Computed values

When Mn on Mg's site in MgO (Fm-3m) (charge +2, spin 3/2, about Oh symmetry, nucleus: Mg with 6 O at 2.06 to 2.13 Å, 3.0 Å from the atom with the most spin, mean of 12 alike) is calculated with PBEsol on HSE06 geometries, the quadrupole coupling eQVzz/h of ²⁵Mg is -1.93 MHz and the net spin on the atom (in its Voronoi cell) is 0.003 electrons.